DFT results

Task: estimate the r2SCAN result for nickel tantalum oxide (Ni3Ta7O20) (space group Cmmm).
Answer: energy of formation -2.68 eV per atom

Task: estimate the r2SCAN result for cerium osmium silicide (CeOsSi) (space group P4/nmm).
Answer: energy of formation -0.70 eV per atom

Q: What does LDA give for Ni5SiBi (space group Cmcm)?
A: The energy of formation is -0.31 eV per atom.

Q: What does r2SCAN give for titanium indium boride (Ti3InB) (space group Pm-3m)?
A: The energy of formation is -0.47 eV per atom.

Task: estimate the HSE06 result for LiCu2PS4 (space group I-42m).
Answer: energy of formation -0.63 eV per atom

Q: What does HSE06 give for ordered BeSiSb0.25As1.75 (space group P1)?
A: The energy of formation is -0.23 eV per atom.

Task: estimate the r2SCAN result for CsTa2WTeSe3S2 (space group Pmm2).
Answer: energy of formation -0.98 eV per atom

Q: What does r²SCAN+rVV10 give for BaAl2ON2 (space group Pca21)?
A: The energy of formation is -1.94 eV per atom.